Simulation summary

crystal; system; functional; remark; result
Si; substitutional platinum dopant next to carbon in an interstitial position, charge +1, Cs symmetry, local vibrational mode: the 2nd highest of 2; r²SCAN; -; "ν_harm 696 cm⁻¹; harmonic wavenumber for a supercell of 64 lattice sites with single-k-point sampling 690 cm⁻¹; harmonic frequency with ¹³C substituted for ¹²C at the defect C atom 677 cm⁻¹"
amorphous SiO2 with 4.1 OH per nm²; band of the torsion of OH bonded to Si (one mode per cell) at the reacting site before the step O-H* + O-SiMe2(NMe2)* → (O)2SiMe2* + HNMe2 (earlier: SiMe2(NMe2)2 binds at O-H and loses NMe2 as HNMe2), 1.5 nm² cell; GGA-PBEsol; "such values missed their lab check in r2SCAN+rVV10; one small patch, and a learned potential made the glass"; ν̃_harm 919 cm⁻¹